First-principles data

| compound | functional | remark | result |
|---|---|---|---|
| a single Ni adatom on Pt(111) under 3% of biaxial tension | transition-state theory on PBEsol | not checked against measurements | rate per path of hopping in the easiest direction (25 °C) 3.8e+07 s⁻¹; rate per path of hopping in the easiest direction (100 °C) 3.9e+08 s⁻¹; rate per path of hopping in the easiest direction (250 °C) 5.6e+09 s⁻¹; rate per path of hopping in the easiest direction (400 °C) 2.4e+10 s⁻¹ |
| a single Rh adatom on one layer of pseudomorphic Co on Rh(111) | transition-state theory on r2SCAN+rVV10 with PBEsol's prefactor | not checked against measurements; it's partly embedded in the top layer; the added element's arrangement is assumed | rate per path of hopping in the easiest direction (25 °C) 4.1e+09 s⁻¹; rate per path of hopping in the easiest direction (100 °C) 1.6e+10 s⁻¹; rate per path of hopping in the easiest direction (250 °C) 7.6e+10 s⁻¹; rate per path of hopping in the easiest direction (400 °C) 1.8e+11 s⁻¹ |
| isolated N adatom on the bare RuAl(110) surface | transition-state theory on r2SCAN+rVV10 with rev-vdW-DF2's prefactor | this method missed its lab check on barriers; the program warned about an electronic state; the slab's magnetism may be an artefact | rate per path of hopping in the easiest direction (25 °C) 2e-09 s⁻¹; rate per path of hopping in the easiest direction (100 °C) 4.5e-05 s⁻¹; rate per path of hopping in the easiest direction (250 °C) 4.0 s⁻¹; rate per path of hopping in the easiest direction (400 °C) 2300 s⁻¹ |
| lone cobalt atom on ruthenium (0001) carrying 25% of a monolayer of nitrogen | transition-state theory on PBEsol | not checked against measurements; a lower route may have been missed; the added element's arrangement is assumed | rate per path of hopping in the easiest direction (25 °C) 11000 s⁻¹; rate per path of hopping in the easiest direction (100 °C) 610000 s⁻¹; rate per path of hopping in the easiest direction (250 °C) 5.9e+07 s⁻¹; rate per path of hopping in the easiest direction (400 °C) 7.5e+08 s⁻¹ |
| single O atom adsorbed on V(110) | transition-state theory on RPBE with PBEsol's prefactor | the same calculation in r2SCAN+rVV10 missed its lab check on barriers; the slab's magnetism may be an artefact | rate per path of hopping in the easiest direction (25 °C) 38000 s⁻¹; rate per path of hopping in the easiest direction (100 °C) 1.8e+06 s⁻¹; rate per path of hopping in the easiest direction (250 °C) 1.4e+08 s⁻¹; rate per path of hopping in the easiest direction (400 °C) 1.6e+09 s⁻¹ |
| single Ag adatom on monolayer h-BN under 1.5% of biaxial tension | transition-state theory on r2SCAN+rVV10 | this method missed its lab check on barriers; the prefactor is assumed, and may be tenfold off; only a scale, as the barrier is under 3 kT | rate per path of hopping in the easiest direction (25 °C) 5.3e+12 s⁻¹; rate per path of hopping in the easiest direction (100 °C) 6.9e+12 s⁻¹; rate per path of hopping in the easiest direction (250 °C) 1e+13 s⁻¹; rate per path of hopping in the easiest direction (400 °C) 1.3e+13 s⁻¹ |
| single Sn adatom on NH-covered TiN(111) (θ_NH = 1 ML, occupying the next N layer's sites) | transition-state theory on rev-vdW-DF2 with r2SCAN+rVV10's prefactor | the same calculation in r2SCAN+rVV10 missed its lab check on barriers; an idealized termination | rate per path of hopping in the easiest direction (25 °C) 17000 s⁻¹; rate per path of hopping in the easiest direction (100 °C) 830000 s⁻¹; rate per path of hopping in the easiest direction (250 °C) 6.8e+07 s⁻¹; rate per path of hopping in the easiest direction (400 °C) 7.9e+08 s⁻¹ |
| isolated W adatom on Ta(110) with 0.25 ML of W substituted into the surface layer | transition-state theory on r2SCAN+rVV10 | not checked against measurements; the added element's arrangement is assumed | rate per path of hopping in the easiest direction (25 °C) 3.9e-13 s⁻¹; rate per path of hopping in the easiest direction (100 °C) 3.8e-08 s⁻¹; rate per path of hopping in the easiest direction (250 °C) 0.018 s⁻¹; rate per path of hopping in the easiest direction (400 °C) 25 s⁻¹ |
| a single Na adatom on W(100) | transition-state theory on PBEsol with r2SCAN+rVV10's prefactor | the same calculation in r2SCAN+rVV10 missed its lab check on barriers; only a scale, as the barrier is under 3 kT | rate per path of hopping in the easiest direction (400 °C) 1.6e+11 s⁻¹ |
| single Bi atom adsorbed on Pd(100) | transition-state theory on PBEsol | the same calculation in r2SCAN+rVV10 missed its lab check on barriers | rate per path of hopping in the easiest direction (25 °C) 6.6e-06 s⁻¹; rate per path of hopping in the easiest direction (100 °C) 0.022 s⁻¹; rate per path of hopping in the easiest direction (250 °C) 220 s⁻¹; rate per path of hopping in the easiest direction (400 °C) 37000 s⁻¹ |
| Ni single adatom on one-layer WSe$_{2}$, 3% biaxial stretch | transition-state theory on PBEsol with r2SCAN+rVV10's prefactor | the same calculation in r2SCAN+rVV10 missed its lab check on barriers; the adatom is metastable, as it's lower once it enters or rearranges the surface | rate per path of hopping in the easiest direction (25 °C) 0.00028 s⁻¹; rate per path of hopping in the easiest direction (100 °C) 0.52 s⁻¹; rate per path of hopping in the easiest direction (250 °C) 2800 s⁻¹; rate per path of hopping in the easiest direction (400 °C) 320000 s⁻¹ |
| isolated Pb atom on 2×1-reconstructed Si(100) with each dimer atom capped by one Cl | transition-state theory on rev-vdW-DF2 with r2SCAN+rVV10's prefactor | the same calculation in r2SCAN+rVV10 missed its lab check on barriers; the adatom is metastable, as it's lower once it enters or rearranges the surface | rate per path of hopping in the easiest direction (25 °C) 0.0038 s⁻¹; rate per path of hopping in the easiest direction (100 °C) 3.0 s⁻¹; rate per path of hopping in the easiest direction (250 °C) 6000 s⁻¹; rate per path of hopping in the easiest direction (400 °C) 400000 s⁻¹ |